DFT results

Compound; Space group; System; Theory; Remark; Result; experimental value
YSi2; No. 65; (170) surface; DFT-r2SCAN; -; surface energy 0.8 J/m²; -
ZnHf4N3; No. 194; -; DFT-r2SCAN; -; formation energy -1.5 eV per atom; -
CaWO4; I41/a; -; r2SCAN+rVV10; -; "largest acousto-optic figure of merit for longitudinal sound 5.08 10⁻¹⁵ s³/kg; largest Brillouin figure n⁷p²/ρv 170 10⁻⁹ m² s/kg; change of the mean refractive index with pressure 7.92 10⁻³ per GPa; largest stress-optic coefficient 13.97 per TPa"; -
Ni5Rh4; I4/mmm; -; DFT (LDA); -; bulk modulus 274 GPa; -
Ba3Ta4O12; No. 229; -; DFT-r2SCAN; -; volume 14 Å³ per atom; -
D-type Er2Si2O7; -; -; BSE on r2SCAN; -; "linear dichroism of the O K edge 1.946 Mb; depth of the O K edge's first peak under the conduction band by the Bethe-Salpeter equation 0.7 eV"; -
Bi; C2/m; (111) surface; r2SCAN+rVV10; -; surface energy 0.4 J/m²; Bi (phase not stated): mean surface energy = 0.501 J/m² (509 to 518 K)
NpNiRu; No. 74; -; DFT-r2SCAN; -; formation energy -0.3 eV per atom; -
Ho2CdS4 spinel; -; -; r2SCAN+rVV10; -; "lattice thermal conductivity along a at 300 K by the Boltzmann equation in r2SCAN 5.98 W/(m K); lattice thermal conductivity along b at 300 K by the Boltzmann equation in r2SCAN 5.98 W/(m K); lattice thermal conductivity along c at 300 K by the Boltzmann equation in r2SCAN 5.98 W/(m K); free path beyond which half of the heat is carried at 300 K by the Boltzmann equation in r2SCAN 146.4 nm; mean lattice thermal conductivity with one isotope of each element at 300 K by the Boltzmann equation in r2SCAN 6.00 W/(m K); share of the heat-carrying phonons' scattering that is by four-phonon collisions at 300 K by the Boltzmann equation in r2SCAN 9.7 %"; -
Y2Rh3Ga5; No. 72; -; DFT-r2SCAN; -; "product of λ and the phonons' mean square energy in r2SCAN, with any correction for spin-orbit coupling 91 meV²; logarithmic mean energy of the phonons that couple in r2SCAN, with any correction for spin-orbit coupling 14.0 meV"; -
MgMnTe2; No. 122; -; DFT-r2SCAN; -; "largest atomic moment 4.38 μB; magnetisation 0.00 T; lead of parallel spins over the best other order -52 meV per magnetic atom"; -
KIn5S8; C2/m; -; r2SCAN+rVV10 with the gap of HSE06, with independent particles; -; "highest principal long-wave refractive index 2.54; energy of the single oscillator that stands for its dispersion 5.5 eV"; -
Gd2Cu2As3O; No. 11; -; DFT-r2SCAN; the magnetic order is undecided; "largest atomic moment 7.04 μB; magnetisation 0.00 T; size of the spin polarisation at Fermi level 0.00 %; lead of parallel spins over the best other order -4 meV per magnetic atom"; -
Cu3ZnV4O14; P1; -; r2SCAN+U; -; "calculated Kane energy of the transition across the least direct gap 0.01 eV; calculated height of the onset of absorption above the band gap 0.29 eV; birefringence at 589 nm 0.334; refractive index at 589 nm 2.48"; -
Suzuki-type Na6MgCl8; -; -; DFT-r2SCAN; -; bulk modulus 24 GPa; -
Y2Re3Ru; P63/mmc; -; DFT-PBEsol; -; "logarithmic mean energy of the phonons that couple 14.4 meV; London penetration depth without defects 64 nm; coherence length without defects 30 nm; spread of the superconducting gap over the Fermi surface 40 %; product of λ and the phonons' mean square energy 228 meV²"; -